r²SCAN gives Pr8YGa [P4/mmm] (remark: 4f moments left out) a magnetization M of 0.00 μB per atom.
r²SCAN gives Ho6ReO12 [R-3] a formation energy of -3.51 eV per atom.
r2SCAN+rVV10 gives Y3SbTe6 [C2/m] a V/N of 34.8 A^3/atom.
phonons alone in r2SCAN, at 300 K predicts that Ni3GaGe2 [P6/mmm] (spin-orbit: if heavy) has a phonon-limited electrical resistivity at 300 K (r2SCAN, including any spin-orbit correction) of 12.13 μΩ cm and an electron MFP at 300 K (r²SCAN, incl. SOC correction if any) of 12.1 nm.
the Bethe-Salpeter equation (on r2SCAN's bands) predicts that GaAl3N4 [P3m1] has a BSE binding energy of the lowest singlet exciton of 0.195 eV, an energy of the first bright exciton relative to the lowest singlet exciton of 0.000 meV, an energy difference ΔE between the first non-dark singlet state and the lowest singlet state of 0.000 meV, a total oscillator strength per unit volume of the lowest-energy bright exciton of 0.91 per nm³ and an oscillator strength f of the lowest-energy bright exciton, maximized over light polarization of 1.4 per nm³.
r²SCAN gives the (210) surface of YZn3 [Pnma] an E_vac − EF of 3.72 eV.
r²SCAN predicts that Zn2ZrTiN4 [Pc] has a mass per unit volume of 5.89 g/cm3, an energy above the convex hull of competing phases of 34 meV/atom and a cohesive energy of the solid of 5.12 eV per atom.
r²SCAN predicts that ZnAl2SiAs4 [I-42m] has a calculated minimum direct energy gap of 1.64 eV.